Computed values

We ran DFT-r2SCAN on TiNiAl$_2$ (P4/mmm, no. 123) and found that its net spin moment is 0.0 μ_B/atom.